Computed values

According to r2SCAN+rVV10, tetrakis(dimethylamido)hafnium adsorbed on a full inhibitor layer of butylsilane (bound by SiH3(nBu) → SiC4H11* + ½ H2; 4.7 per nm²), less one molecule per cell, on clean (110) facet of W (1.48 nm² of surface per supercell) (remark: the reference layer relaxed to a lower form) has a shortest distance from the molecule's H to an inhibitor's H of 2.14 Å, a height of the precursor's Hf above the undisturbed layer's top heavy atom of 1.6 Å and a net Bader charge of the adsorbed molecule of 0.01 e.
According to r2SCAN+rVV10, the reaction [C2H5S]* + Ru(tmm)(CO)3 → [C2H5S]Ru(tmm)(CO)2* + CO (Ru(tmm)(CO)3 = tricarbonyl(trimethylenemethane)ruthenium) at a full inhibitor layer of diethyl disulfide (bound by Et2S2 → 2 C2H5S*; 2.8 per nm²) on clean TiN(100) (1.78 nm² of surface per supercell) (remark: not checked against measurements; a higher saddle may lie on the way; from a constrained structure, not a true saddle; its electronic state is in doubt) has an activation barrier (from the adsorbed state) of 2.50 eV.
According to transition-state theory on optB88-vdW//r2SCAN+rVV10, tricarbonyl(trimethylenemethane)ruthenium adsorbed on a full inhibitor layer of 3-hexyne (bound by hexyne → C6H10*; 0.6 per nm²) on model ruthenium native oxide, disordered RuO₂ on Ru(0001), OH density 3.8 per nm² (1.57 nm² of surface per supercell) (remark: not checked against measurements; its electronic state is in doubt; one patch of a glass that a learned potential made; with estimated vibrations) has a Arrhenius activation energy of molecular desorption (250 °C) of 0.96 eV, a log10 of the rate constant of molecular desorption in s⁻¹ (150 °C) of 6.1, a log10 of the rate constant of molecular desorption in s⁻¹ (250 °C) of 8.3 and a log10 of the rate constant of molecular desorption in s⁻¹ (350 °C) of 9.8.
According to transition-state theory on r2SCAN+rVV10, the reaction Mo(PhEt)2 → C16H19Mo* + H* (by C-H scission; Mo(PhEt)2 = bis(ethylbenzene)molybdenum) on wurtzite CoO(0001) with 5.7 bridging OH per nm² (a model of cobalt's native oxide) (1.40 nm² cell, gas at 10 Pa) (remark: this method missed its lab check on sticking probabilities; a lower path may exist; a spin crossing wasn't calculated; a structure isn't fully relaxed; the product can fall back, so it assumes a further step that takes 1 s; with estimated vibrations) has a log10 of the net rate per site in s⁻¹, ignoring competing reactions (150 °C) of -20.3, a log10 of the net rate per site in s⁻¹, ignoring competing reactions (250 °C) of -19.1, a log10 of the net rate per site in s⁻¹, ignoring competing reactions (350 °C) of -18.3 and a log10 of the net rate per site in s⁻¹, ignoring competing reactions (450 °C) of -17.6.
According to transition-state theory on HSE06-D3(BJ)//r2SCAN+rVV10, the reaction O-H* + GaCl3 → O-GaCl2* + HCl on amorphous Al₂O₃ with 7.2 OH/nm² (10 Pa gas pressure, 1.11 nm² cell) (remark: r2SCAN+rVV10 missed its lab check on sticking probabilities; includes a surface proton's move; one patch of a glass that a learned potential made; other bonds change too; the saddle covers only part of the step; the slab has a lower form) has a log10 of the rate constant of the reaction from the adsorbed state in s⁻¹ (250 °C) of -0.2.
According to r2SCAN+rVV10, the reaction [C4H9S]* + AlCl3 → Cl* + [C4H9S]AlCl2* at a full inhibitor layer of butanethiol (bound by BuSH → C4H9S* + ½ H2; 5.9 per nm²), less one molecule per cell, on clean (110) facet of Mo (1.54 nm² of surface per supercell) (remark: not checked against measurements; the top may be a constrained point on the way into the layer) has a transition-state energy (relative to the separated reactants) of -0.08 eV.
According to transition-state theory on r2SCAN+rVV10, the reaction Hf(NMe2)4 → C8H23HfN4* + H* (by C-H scission; Hf(NMe2)4 = tetrakis(dimethylamido)hafnium) at a full inhibitor layer of (dimethylamino)dimethyl(octyl)silane (bound by SiMe2(nOct)(NMe2) → SiC12H28N* + ½ H2; 1.9 per nm²) on clean (0001) facet of Ru (10 Pa gas pressure, 1.57 nm² cell) (remark: not checked against measurements; may include the layer's own decomposition; with estimated vibrations) has a log10 of the prefactor of the reaction from the adsorbed state in s⁻¹ (250 °C) of 8.6.
According to transition-state theory on ωB97M-V//r2SCAN+rVV10, H2 adsorbed on amorphous Si3N4 with 4.3 NH2 and 4.3 NH per nm², carrying the product of RuCpEt(CO)2 → RuC9H10O2* (with new covalent bonds) (1.16 nm² of surface per supercell) (remark: not checked against measurements; one patch of a glass that a learned potential made; the reference surface relaxed to a lower form; the slab has a lower form) has a log10 of the rate constant of molecular desorption in s⁻¹ (150 °C) of 12.7, a log10 of the rate constant of molecular desorption in s⁻¹ (250 °C) of 12.8, a log10 of the rate constant of molecular desorption in s⁻¹ (350 °C) of 12.8 and a log10 of the rate constant of molecular desorption in s⁻¹ (450 °C) of 12.8.
At the rev-vdW-DF2//r2SCAN+rVV10 level, the reaction HfCl4 → HfCl3* + Cl* at a full inhibitor layer of bis(dimethylamino)dimethylsilane (bound by SiMe2(NMe2)2 → SiC4H12N* + C2H6N*; 1.3 per nm²) on bare cubic-phase TaN(100) with a distortion (1.54 nm² of surface per supercell) (remark: not checked against measurements; its electronic state is in doubt; the ideal slab's distortion is peculiar to this cell) shows an activation barrier (from the adsorbed state) of 0.78 eV and a reaction energy (from the separated reactants to the adsorbed products) of -0.86 eV.
According to transition-state theory on rev-vdW-DF2//r2SCAN+rVV10, the reaction C2H3O2* + H2 → AcOH + H* at a full inhibitor layer of acetic acid (bound by AcOH → C2H3O2* + ½ H2; 7.2 per nm²) on clean (111) facet of Pt (10 Pa gas pressure, 1.67 nm² cell) (remark: r2SCAN+rVV10 missed its lab check on layers' densities and losses; a bond of the adsorbed molecule is much longer than in the gas) has a Arrhenius activation energy of the reaction from the adsorbed state (250 °C) of 0.13 eV and a log10 of the rate constant of the reaction from the adsorbed state in s⁻¹ (250 °C) of 12.1.
According to optB88-vdW//r2SCAN+rVV10, (cyclopentadienyl)tris(dimethylamido)hafnium adsorbed on bare Cu(100) (1.01 nm² cell) (remark: not checked against measurements; crowded by its periodic images; the adsorbed molecule has a nearly broken bond) has a molecular adsorption energy (negative if bound) of -1.33 eV.
According to r2SCAN+rVV10, the reaction MoCp2H2 → MoH(C5H5)2* + H* (MoCp2H2 = bis(cyclopentadienyl)dihydridomolybdenum) on amorphous Ta₂O₅ with 4.7 OH/nm² (1.27 nm² of surface per supercell) (remark: one patch of a glass that a learned potential made; the slab has a lower form) has a length of the new Mo-O bond in the product of 2.14 Å and a length of the new H-Ta bond in the product of 1.78 Å.
At the transition-state theory on r2SCAN+rVV10 level, the reaction Si-H* + Hf(MeCp)2Me(OMe) → Si-Hf(MeCp)2(OMe)* + CH4 (Hf(MeCp)2Me(OMe) = methoxo(methyl)bis(methylcyclopentadienyl)hafnium) on Si(110) covered by a monolayer of hydrogen (one atom bound to each uppermost Si) (10 Pa gas pressure, 1.25 nm² cell) (remark: not checked against measurements) shows a Arrhenius activation energy of desorption of the gaseous product (250 °C) of 0.06 eV, a log10 of the prefactor of desorption of the gaseous product in s⁻¹ (250 °C) of 13.1 and a log10 of the rate constant of desorption of the gaseous product in s⁻¹ (250 °C) of 12.6.
According to optB88-vdW//r2SCAN+rVV10, the reaction Si2H6 → SiH3* + SiH3* on amorphous HfO2 with 6.7 OH per nm² (1.19 nm² cell) (remark: r2SCAN+rVV10 missed its lab check on barriers; one patch of a glass that a learned potential made; other bonds change too) has an activation barrier (from the adsorbed state) of 0.89 eV and a transition-state energy (relative to the separated reactants) of 0.21 eV.
At the transition-state theory on optB88-vdW//r2SCAN+rVV10 level, the reaction Co(C5H5)* + H2 → CoH* + CpH on Cu2O(100) with 5.6 bridging OH per nm² (a model of copper's native oxide), carrying the product of O-H* + CoCp2 → O-Co(C5H5)* + CpH (10 Pa gas pressure, 1.43 nm² cell) (remark: not checked against measurements; its electronic state is in doubt; the precursor's own reaction is doubtful) shows a Arrhenius activation energy of desorption of the gaseous product (250 °C) of 1.78 eV and a log10 of the rate constant of desorption of the gaseous product in s⁻¹ (250 °C) of 1.1.
At the transition-state theory on optB88-vdW//r2SCAN+rVV10 level, the reaction CCTBA → Co2(CO)5(C6H10)* + CO (CCTBA = dicobalt hexacarbonyl tert-butylacetylene) at a full inhibitor layer of (dimethylamino)trimethylsilane (bound by SiMe3(NMe2) + H* → SiC3H9* + C2H7N; 0.7 per nm²) on methylated amorphous SiO₂ with 2.8 Si-CH₃/nm² and 1.4 OH/nm² (model of SiOCH) (10 Pa gas pressure, 1.45 nm² cell) (remark: not checked against measurements; one patch of a glass that a learned potential made; the slab may have a lower form; with estimated vibrations) shows a Arrhenius activation energy of the reaction from the adsorbed state (250 °C) of 2.26 eV, a log10 of the rate constant of the reaction from the adsorbed state in s⁻¹ (250 °C) of -10.3 and a log10 of the reaction probability per collision (250 °C) of -20.3.
According to transition-state theory on HSE06-D3(BJ)//r2SCAN+rVV10, the reaction Ru(cymene)(chd) → Ru(cymene)* + chd (Ru(cymene)(chd) = (1,3-cyclohexadiene)(p-cymene)ruthenium) on model native oxide of Mo: a-MoO₃, 4.1 OH nm⁻² (10 Pa gas pressure, 1.46 nm² cell) (remark: r2SCAN+rVV10 missed its lab check on sticking probabilities; a lower path may exist; an upper limit; from a constrained structure, not a true saddle; its electronic state is in doubt; one patch of a glass that a learned potential made; with estimated vibrations) has a log10 of the net rate per site in s⁻¹, ignoring competing reactions (150 °C) of -10.5, a log10 of the net rate per site in s⁻¹, ignoring competing reactions (250 °C) of -6.2, a log10 of the net rate per site in s⁻¹, ignoring competing reactions (350 °C) of -4.7 and a log10 of the net rate per site in s⁻¹, ignoring competing reactions (450 °C) of -4.3.
According to transition-state theory on rev-vdW-DF2//r2SCAN+rVV10 (no better than guessing on published processes), the initial uptake of RuO4 with no inhibitor on TiC(100) (bare) versus OH-terminated a-SiO₂ at 4.1 per nm² (precursor partial pressure 10 Pa) (remark: this method missed its lab check on sticking probabilities; first steps on ideal surfaces, not a film's selectivity; one patch of a glass that a learned potential made; the limits are for a further step that takes 1 s or no time; the slab has a lower form; this approach missed its lab check on selectivity; uptake on TiC(100) may be too high) has a lower limit of log10 of the uptake rate on TiC(100) over that on SiO2 (150 °C) of 12.2, a lower limit of log10 of the uptake rate on TiC(100) over that on SiO2 (250 °C) of 10.7, a lower limit of log10 of the uptake rate on TiC(100) over that on SiO2 (350 °C) of 9.6, a upper limit of log10 of the uptake rate on TiC(100) over that on SiO2 (150 °C) of 24.7, a upper limit of log10 of the uptake rate on TiC(100) over that on SiO2 (250 °C) of 23.1 and a upper limit of log10 of the uptake rate on TiC(100) over that on SiO2 (350 °C) of 21.9.
At the transition-state theory on r2SCAN+rVV10 level, H2 adsorbed on hydroxylated monoclinic ZrO2(-111), with 4.5 bridging OH per nm², carrying the product of Mo(PhEt)2 → Mo(PhEt)* + PhEt (10 Pa gas pressure, 1.33 nm² cell) (remark: not checked against measurements; the precursor's own reaction is doubtful) shows a log10 of the equilibrium fractional coverage by the intact molecule, ignoring reactions (250 °C) of -7.6.
According to r2SCAN+rVV10, MoO2Cl2 adsorbed on a full inhibitor layer of trimethoxy(propyl)silane (bound by Si(nPr)(OMe)3 → SiC6H15O3* + ½ H2; 1.4 per nm²) on clean (0001) facet of Co (1.47 nm² of surface per supercell) has a shortest distance from the molecule's O to the surface's Co of 1.98 Å, a shortest distance from the molecule's Mo to the surface's Co of 2.37 Å, a height of the precursor's Mo above the undisturbed layer's top heavy atom of -2.7 Å and a net Bader charge of the adsorbed molecule of -1.43 e.
According to r2SCAN+rVV10, the reaction Ge-H* + MoOCl4 → Ge-MoOCl3* + HCl on 2×1 reconstruction of the Si₀.₅Ge₀.₅ (100) surface terminated with one hydrogen per dimerized atom (1.22 nm² of surface per supercell) (remark: this method missed its lab check on barriers; one random arrangement of the alloy) has a transition-state energy (relative to the separated reactants) of 0.07 eV.
According to transition-state theory on r2SCAN+rVV10, MoCl5 adsorbed on a full inhibitor layer of acetic acid (bound by AcOH + OH* → C2H3O2* + H2O; 3.4 per nm²), less one molecule per cell, on W native oxide, modeled as a-WO₃ with 4.1 OH/nm² (1.46 nm² of surface per supercell) (remark: not checked against measurements; one patch of a glass that a learned potential made; with estimated vibrations) has a Arrhenius activation energy of molecular desorption (400 °C) of 1.03 eV, a log10 of the prefactor of molecular desorption in s⁻¹ (400 °C) of 17.6, a log10 of the rate constant of molecular desorption in s⁻¹ (250 °C) of 7.6, a log10 of the rate constant of molecular desorption in s⁻¹ (400 °C) of 9.8 and a log10 of the rate constant of molecular desorption in s⁻¹ (550 °C) of 11.2.
At the rev-vdW-DF2//r2SCAN+rVV10 level, the reaction Hf(NEtMe)4 → C12H31HfN4* + H* (by C-H scission; Hf(NEtMe)4 = tetrakis(ethylmethylamido)hafnium) on W-terminated WC(0001), bare (0.88 nm² of surface per supercell) (remark: r2SCAN+rVV10 missed its lab check on barriers; a lower, reacted state exists; crowded by its periodic images) shows an activation barrier (from the adsorbed state) of 0.40 eV.